Simulation summary

monoclinic gold cadmium aluminum sulfide (AuCdAlS₃) (Cm); r2SCAN; calculated bandgap energy 0.9 eV
TaNbC2 (P-6m2); MACE-MPA-0 (machine-learned potential) (remark: without LO-TO splitting); top zone-centre optical mode 479 1/cm
CuNi3In4 (Im-3m); MACE-MPA-0 (machine-learned potential); incompressibility 107 GPa
orthorhombic AgAl₃Cu₂Sc₂Zr (Amm2); PET-OMat-S (machine-learned potential); formation energy -0.4 eV per atom
rhombohedral Al₅As₅Ga₂Sb₂ (R3m); PBEsol; formation energy -0.3 eV per atom
FePb2 (I4/mcm); PBEsol (remark: without LO-TO splitting); top zone-centre optical mode 165 1/cm
Cu2GeS3 (Imm2); PBEsol; min. optical phonon freq. at Γ (imag. as negative) 68.02 1/cm; directionally averaged lattice thermal conductivity κL at 300 K 9.506 W/m-K; isotropic average of the lattice thermal conductivity tensor at 300 K in the absence of isotopic disorder 9.628 W/m-K; vs experimental value: Cu2GeS3 (phase not stated): thermal conductivity = 1.2 W/(m K) (300 K, with excess Ge)
cubic silver telluride (Ag₃Te) (Pm-3m); PBEsol; bulk resistivity at room temperature 15 micro-ohm cm
V8Pd (I4/mmm); MS-PBEl; average volume per atom 13 Å3/atom
rhombohedral calcium rhodium phosphide (Ca₂Rh₃P) (R-3m); r2SCAN; phonon resistivity ρph perpendicular to c at T = 300 K 36.98 micro-ohm cm; e-ph resistivity at 300 K (I ∥ c) 33.74 micro-ohm cm; electron-phonon coupling strength λ 0.573; 300 K electron mean free path 5.081 nm
triclinic AlC₂CsOS₅ (P1); PBEsol (remark: doubtful); mean clamped-ion dielectric constant 5.178; zero-frequency electronic refractive index (directional average) 2.276
rhombohedral cadmium magnesium oxide (Cd₂Mg₅O₇) (R3m); PBEsol0+SOC; calculated direct gap Eg,dir 2.218 eV